Computed values

PBEsol on HSE06 geometries run on rutile (TiO2), oxygen monovacancy, charge +1, spin 1/2, about Cs symmetry, nucleus: Ti with 6 O at 1.99 to 2.05 Å, with the most spin (remark: hardly checked against measurements for such a metal; the defect's images may have set the spin's place; its structure isn't quite that of the measured centre; the orbital term is left out, and may be large) finished: axial ⁴⁷Ti hyperfine coupling b (A∥ = a + 2b) = 6.81 MHz